Simulation summary

Compound	Space group	Case	Functional	Remark	Result
ScSbCr2O6	No. 146	-	HSE06	not the ground state	largest single-site spin moment (m_max) 2.601 μ_B
Ti3Fe2Ga3	P-62m	-	r2SCAN	-	volume per atom 14.2 Å³ per atom
TlKS5	No. 8	-	PBEsol	-	vt (polycrystal) 1.412 km s⁻¹; Debye characteristic temperature from elastic data 157.6 K
SnHfO4	No. 119	(110) plane strained biaxially by +0.8%	PBEsol	-	calculated smallest direct gap 3.291 eV
L21 AlCu2Ti	-	+1.6% (001) biaxial strain, out-of-plane dimension fixed	HISS	-	lowest zone-center optical phonon frequency (negative if imaginary) 140.5 1/cm
TiW2Nb2Ta	No. 65	-	r2SCAN	-	average DOS within approximately ±0.2 eV of the Fermi level 1.088 states/eV per atom; intraband plasma frequency ωp (isotropic average) 6.008 eV; ρ0λ averaged over transport directions 7.062 10⁻¹⁶ Ω m²
ordered Ba0.5Ca0.5FBr	No. 99	-	r2SCAN	without LO-TO splitting	top zone-centre optical mode 292 1/cm
GeAs2	No. 205	-	LDA	-	volume per atom 19.8 Å³ per atom
BaSr3O4	Pm-3m	+2% biaxial strain in the (001) plane	LDA+SOC	without LO-TO splitting	top zone-centre optical mode 319 1/cm
BiIrPb2O6	No. 148	-	PBEsol	-	formation enthalpy -1.02 eV/atom
tetragonal InAgSe2	-	+1.5% (110) biaxial strain, out-of-plane dimension fixed	HSE06	-	lowest zone-center optical phonon frequency (negative if imaginary) 33.84 1/cm
Cd2HgZnTe4	Amm2	-	PBEsol0	-	calculated smallest direct gap 1.670 eV